First-principles data

| formula | space group | system | theory | remark | result | lab value |
|---|---|---|---|---|---|---|
| rhombohedral BaTiO3 | R3m | ε_biax = -0.8% in the (11-20) plane | HISS | - | calculated min. direct gap 4.887 eV | unstrained BaTiO3 (tetragonal, P4mm): smallest direct gap 3.05 eV (single crystal, 298 K, from k^2 extrapolation, optical absorption edge) |
| BaPdPt2O6 | Cmmm | - | MACE-MPA-0 (machine-learned potential) | without LO-TO splitting | highest Γ-point phonon frequency 562 cm⁻¹ | - |
| ordered In0.2Ga0.8As | R3m | - | GGA-PBEsol | without LO-TO splitting | highest Γ-point phonon frequency 268 cm⁻¹ | - |
| CuInAl3GaSe8 | R3m | - | r²SCAN | - | lowest zone-centre optic mode frequency (negative when imaginary) 71.02 cm⁻¹ | - |
| Li2TiO3 | Cmmm | - | WC | without LO-TO splitting | highest Γ-point phonon frequency 651 cm⁻¹ | - |
| Pt3Te2Se4 | Cm | - | r2SCAN+D3(BJ) | - | density 9.707 g/cc; mean nearest-neighbor separation 2.560 Å; a 12.27 Å; lattice parameter b 3.849 Å; cell parameter along the c axis 8.409 Å; β (conventional cell) 94.84 deg | - |
| TaWMo4 | Cmmm | ε_biax = -1% in the (010) plane | HSE | - | calculated band gap 0.00 eV | - |
| vacancy-ordered double perovskite Rb2TeBr6 | Fm-3m | - | r²SCAN | - | harmonic mean of the directional hole effective masses 1.565 mₑ | - |
| Ca2PdPt | Fm-3m | - | r²SCAN | - | intrinsic resistivity at 300 K 9.2 μΩ cm | - |
| ordered Ge0.25Si0.75 | Cc | -1.5% [100] uniaxial strain | GFN1-xTB (tight binding) | - | volume 20.6 Å³/atom | - |
| SbAl2B2As5 | R3m | - | HLE17 | - | calculated band gap 0.00 eV | - |
| La6Sb3SeS2 | C2/m | - | MACE-MPA-0 (machine-learned potential) | - | shear modulus (VRH average) 34.44 GPa; Young's modulus (Voigt–Reuss–Hill average) 86.78 GPa; maximum phonon frequency at Γ (simulation cell) 186.9 cm⁻¹; ΔH_mix relative to La2SbSe (P4/mmm) and La2SbS (P4/mmm) -0.253 meV atom⁻¹; Voigt-Reuss-Hill Poisson ratio ν_VRH 0.260; longitudinal wave velocity of the polycrystalline aggregate 4.209 km/s | - |
| MoGeSi | P4/mmm | - | vdW-DF2 | - | calculated band gap 0.00 eV | - |
| HfSn3S6Se2 | R-3m | - | r²SCAN | - | formation energy from the elements -0.77 eV per atom | - |
| TaPtGa | F-43m | - | GGA-PBEsol | - | Voigt-Reuss-Hill Poisson ratio ν_VRH 0.328; longitudinal wave velocity of the polycrystalline aggregate 4.637 km/s; transverse wave speed cT in a polycrystalline solid 2.345 km/s; Debye temperature (elastic) 298.9 K | - |
| ordered In0.2Al0.8P | I-4 | - | LDA | without LO-TO splitting | highest Γ-point phonon frequency 445 cm⁻¹ | - |